r²SCAN+rVV10 run on one W atom on free-standing monolayer 1H-MoSe2 with two neighbouring empty Se columns, where it lands finished: Bader charge on the W atom = 0.58 e, site-projected moment of W (Hirshfeld scheme) = 0.13 Bohr magnetons, total magnetic moment = 0 Bohr magnetons, minimum W–Mo separation = 2.43 Å, minimum W–Se separation = 2.49 Å
HSE06 run on F occupying the oxygen site in amorphous 2:3:1 In-Ga-Zn oxide, at an O site originally bonded to Ga at 1.86 Å, In at 2.05 Å, Ga at 2.23 Å, Fermi level at the conduction band minimum, against ½F2 and ½O2 (remark: a learned potential made the glass; not checked against measurements; one site in one model; may include the glass's own relaxation) finished: E_f (q = +1) = -0.54 eV, E_f (q = -1) = -0.32 eV
dielectric-dependent range-separated hybrid r²SCAN run on S interstitial defect inside an unsupported 2H-MoS2 monolayer with 4% in-plane biaxial tensile strain (remark: the same atoms are lower as another defect; such values missed their lab check) finished: (0/+1) level relative to the valence band maximum = 0.47 eV, (0/+1) level's depth below the conduction band minimum = 1.29 eV, defect level ε(+1/0) with respect to the vacuum level = -5.90 eV, (−1/0) level relative to the valence band maximum = 1.81 eV, (−1/0) level's depth below the conduction band minimum = -0.05 eV, defect level ε(0/-1) with respect to the vacuum level = -4.55 eV
optB88-vdW//rev-vdW-DF2 run on SiH4(ads) on TiSi(210) (Si-term., b < c < a) (remark: the same calculation in rev-vdW-DF2 missed its lab check on binding energies) finished: harmonic free energy of adsorption at 10 Pa and 200 °C = 0.15 eV, harmonic free energy of adsorption at 10 Pa and 300 °C = 0.39 eV, harmonic free energy of adsorption at 10 Pa and 400 °C = 0.63 eV
r²SCAN + spin-orbit coupling run on Sc6Pb5 in Ibam, r2SCAN cell and atomic positions, with b > a > c finished: Sharvin conductance per unit area through the (001) plane = 0.107 ×10¹⁵ S/m², Sharvin conductance per unit area through the (100) plane = 0.116 ×10¹⁵ S/m², Sharvin conductance per unit area through the (010) plane = 0.110 ×10¹⁵ S/m², Sharvin conductance per unit area through the (110) plane = 0.117 ×10¹⁵ S/m², Sharvin conductance per unit area through the (101) plane = 0.117 ×10¹⁵ S/m², Sharvin conductance per unit area through the (011) plane = 0.111 ×10¹⁵ S/m²
r²SCAN + a Boltzmann size-effect model run on V2B3 in Cmcm, (101) single crystal, in-plane transport perpendicular to [10-1], fully diffuse surface scattering (p = 0) (remark: not checked against measurements; its bulk resistivity comes from a calculation that missed its lab check) finished: thin-film resistivity at 295 K and 5 nm thickness = 28.7 μΩ-cm, thin-film resistivity at 295 K and 10 nm thickness = 22.9 μΩ-cm, thin-film resistivity at 295 K and 20 nm thickness = 19.7 μΩ-cm
r2SCAN run on oxygen interstitial defect in a-In-Zn-O, In/Zn = 1/5, charge 0, as a peroxide ion, with O bonded to Zn at 1.99 Å, In at 2.21 Å, and O bonded to Zn at 2.03 Å, In at 2.20 Å, In at 2.47 Å (remark: a learned potential made the glass) finished: d(O–O) = 1.485 Å, largest harmonic vibrational wavenumber with only the defect atoms free to move = 867 1/cm, average partial charge of that oxygen from Bader analysis = -0.71 e
CCSD(T)-corrected RPA+rSE//r²SCAN+rVV10 run on BCl3 adsorbate on a bare silicon (100) substrate, p(2×2) buckled-dimer surface, molecular adsorption, coverage 0.85 nm⁻² (remark: not checked against measurements; at best metastable, as a reacted form is lower in r2SCAN+rVV10) finished: Ead (negative values indicate attraction to the surface) = -1.03 eV
HSE06 run on m-zirconium dioxide, nearest-neighbor F_{O}–F_{i} pair, ground-state configuration in each charge state (remark: the supercell may bias an open shell's anisotropy; not checked against measurements) finished: Fermi level above EV at which the stable charge state changes between 0 and -1, for a hydrostatic volume change of -1.5% = 5.206 eV, Fermi level above EV at which the stable charge state changes between 0 and -1, for a hydrostatic volume change of +1.5% = 5.143 eV, ε(0/-1) − E_VBM at -2% biaxial (001) strain = 5.332 eV, ε(0/-1) − E_VBM at +2% biaxial (001) strain = 5.097 eV, CTL (0/-1) referenced to the valence band edge at -1% strain, uniaxial loading along [100] = 5.208 eV, CTL (0/-1) referenced to the valence band edge at +1% strain, uniaxial loading along [100] = 5.127 eV
B2GP-PLYP-D3(BJ)//ωB97X-D3(BJ) run on the gas-phase dissociative ionization e⁻ + Mo(NtBu)(NH2) → Mo(NtBu)⁺ + NH2 + 2 e⁻ (remark: not checked against measurements; spin-contaminated) finished: 0 K thermochemical limit for the reaction = 10.06 eV
r²SCAN-D4/SMD//B3LYP-D4 run on Si(OH)2(CH3)(OSiH3) + HF → SiF(OH)2(CH3) + SiH3(OH) (in water), 1 mol dm⁻³ in pure water, undissociated forms, no explicit solvent (remark: checked against only a few measurements; the continuum hydrates HF too weakly) finished: reaction Gibbs energy ΔrG at 25 °C = -36.9 kJ/mol
transition-state theory on optB88-vdW//r²SCAN+rVV10 run on bare W(110), reaction HfCl4 → HfCl3* + Cl* at a full inhibitor layer of dichlorodimethylsilane (bound by SiMe2Cl2 → SiC2H6* + 2 Cl*; 2.0 per nm²), 1.48 nm² cell, gas at 10 Pa (remark: not checked against measurements; from a constrained structure, not a true saddle; the inhibitors move aside, over an unknown barrier; with estimated vibrations) finished: activation energy for reaction out of the adsorbed state from the Arrhenius equation at 250 °C = 0.35 eV, log10 k_fwd (k_fwd in s⁻¹, adsorbed reactant) at 250 °C = 9.8, log10 of the backward rate constant (s⁻¹) at 250 °C = 12.6, log10 of the forward rate per site in s⁻¹ at 250 °C, ignoring the reverse reaction = 4.1